With LDA+U, we obtain for LaCo3B4O12 (R32) an electron band mass of 2.34 m_e.